crystal, system, method, a [Å], c [Å], average distance from the dopant site to its 4 nearest neighbors [Å], relative change in mean atomic volume [%]
kesterite CZTSe, "Rh incorporated on the Cu sublattice (site 2 of 2), 1 out of 10", r²SCAN, 5.727, 11.35, 2.412, 0.730